{"formula": "NaMnSb", "sg": "P4/nmm", "case": "-1.5% uniaxial strain along [100]", "xc": "B3LYP", "theoretical bandgap energy [eV]": 2.12}